{"formula": "indium zinc oxide (amorphous, 1 In per 5 Zn)", "case": "O atom (bonded to 1 In and 3 Zn; 3.87 Å from the defect) at interstitial H (charge +1; as a hydroxyl; nearest metals Zn at 2.4 Å, Zn at 2.5 Å, Zn at 2.6 Å, Zn at 2.6 Å and Zn at 2.7 Å)", "xc": "r2SCAN meta-GGA", "remark": "not checked against measurements; a learned potential made the glass; includes a lasting rearrangement of the glass; without the cell's charged background, about 0.2 eV higher per unit of positive charge; with the core hole its sign may differ", "initial-state contribution to the O 1s binding energy shift from the average over O atoms in the defect-free film [eV]": -0.25, "O 1s binding energy shift in the initial-state approximation, relative to the same atom without the defect [eV]": -0.12}
{"formula": "low-density amorphous InGaZnO4 (4.75 g/cm³)", "case": "O atom (bonded to 1 In, 1 Ga and 2 Zn; 3.95 Å from the defect) at interstitial H (charge +1; as a hydroxyl; nearest metals Zn at 2.5 Å, In at 2.6 Å, Zn at 2.6 Å, In at 2.8 Å and In at 3.0 Å)", "xc": "r2SCAN meta-GGA", "remark": "not checked against measurements; a learned potential made the glass; without the cell's charged background, about 0.2 eV higher per unit of positive charge; with the core hole its sign may differ", "initial-state contribution to the O 1s binding energy shift from the average over O atoms in the defect-free film [eV]": 0.34, "O 1s binding energy shift in the initial-state approximation, relative to the same atom without the defect [eV]": 0.10}
{"formula": "amorphous Ga2O3", "case": "O atom (bonded to 3 Ga; 3.69 Å from the defect) (the higher in shift of 2 such) at interstitial H (charge -1; as H on metal; nearest metals Ga at 1.5 Å, Ga at 2.9 Å, Ga at 2.9 Å, Ga at 3.0 Å and Ga at 3.3 Å)", "xc": "r2SCAN meta-GGA", "remark": "not checked against measurements; a learned potential made the glass; usually not the lowest form at this charge; without the cell's charged background, about 0.2 eV higher per unit of positive charge; with the core hole its sign may differ", "initial-state contribution to the O 1s binding energy shift from the average over O atoms in the defect-free film [eV]": 0.03, "O 1s binding energy shift in the initial-state approximation, relative to the same atom without the defect [eV]": 0.03}
{"formula": "amorphous oxide with a metal composition of In:Ga:Zn = 1:2:1", "case": "O atom (bonded to 2 In and 2 Ga; 3.92 Å from the defect) at an O vacancy (charge 0; the missing O was bonded to 1 In and 2 Ga; nearest metals In at 1.6 Å, Ga at 1.7 Å, Ga at 2.1 Å, Ga at 3.5 Å and Ga at 3.7 Å)", "xc": "r2SCAN meta-GGA", "remark": "not checked against measurements; a learned potential made the glass; with the core hole its sign may differ", "initial-state contribution to the O 1s binding energy shift from the average over O atoms in the defect-free film [eV]": -0.20, "O 1s binding energy shift in the initial-state approximation, relative to the same atom without the defect [eV]": 0.16}
{"formula": "amorphous In-Ga oxide (In:Ga = 2:1)", "case": "O atom (neighbours Ga at 1.90 Å (which has 5 O), Ga at 1.91 Å (4 O), In at 2.25 Å (6 O), In at 2.43 Å (6 O); 3.97 Å from the defect) at an O vacancy (charge +2; the missing O was bonded to 1 In and 2 Ga; nearest metals Ga at 2.1 Å, In at 2.4 Å, Ga at 2.6 Å, In at 3.3 Å and In at 3.3 Å)", "xc": "r2SCAN meta-GGA", "remark": "not checked against measurements; a learned potential made the glass; without the cell's charged background, about 0.2 eV higher per unit of positive charge; with the core hole its sign may differ", "initial-state contribution to the O 1s binding energy shift from the average over O atoms in the defect-free film [eV]": 0.40, "O 1s binding energy shift in the initial-state approximation, relative to the same atom without the defect [eV]": 0.58}
{"formula": "indium gallium oxide (amorphous, 1 In per 2 Ga)", "case": "O atom (bonded to 1 In and 2 Ga; 2.88 Å from the defect) at interstitial H (charge -1; as H on metal; nearest metals In at 1.8 Å, Ga at 2.1 Å, Ga at 3.1 Å, Ga at 3.4 Å and Ga at 3.7 Å)", "xc": "r2SCAN meta-GGA", "remark": "not checked against measurements; a learned potential made the glass; usually not the lowest form at this charge; without the cell's charged background, about 0.2 eV higher per unit of positive charge; with the core hole its sign may differ", "initial-state contribution to the O 1s binding energy shift from the average over O atoms in the defect-free film [eV]": -0.22, "O 1s binding energy shift in the initial-state approximation, relative to the same atom without the defect [eV]": -0.46}
{"formula": "amorphous In-Ga-Zn oxide (In:Ga:Zn = 1:1:2)", "case": "O atom (bonded to 1 In, 1 Ga and 2 Zn; 3.09 Å from the defect) at an O vacancy (charge 0; the missing O was bonded to 1 Ga and 2 Zn; nearest metals Ga at 1.5 Å, Zn at 1.6 Å, Zn at 2.0 Å, Zn at 3.5 Å and Zn at 3.6 Å)", "xc": "r2SCAN meta-GGA", "remark": "not checked against measurements; a learned potential made the glass; with the core hole its sign may differ", "initial-state contribution to the O 1s binding energy shift from the average over O atoms in the defect-free film [eV]": 0.05, "O 1s binding energy shift in the initial-state approximation, relative to the same atom without the defect [eV]": -0.15}
{"formula": "amorphous oxide with a metal composition of In:Ga:Zn = 1:3:6", "case": "O atom (bonded to 3 Zn; 3.59 Å from the defect) at an O vacancy holding one H (charge +1; as H on metal; the missing O was bonded to 2 Ga and 1 Zn; nearest metals Ga at 1.8 Å, Zn at 2.3 Å, Ga at 2.3 Å, Zn at 3.1 Å and Ga at 3.1 Å)", "xc": "r2SCAN meta-GGA", "remark": "not checked against measurements; a learned potential made the glass; without the cell's charged background, about 0.2 eV higher per unit of positive charge; with the core hole its sign may differ", "initial-state contribution to the O 1s binding energy shift from the average over O atoms in the defect-free film [eV]": -0.25, "O 1s binding energy shift in the initial-state approximation, relative to the same atom without the defect [eV]": 0.04}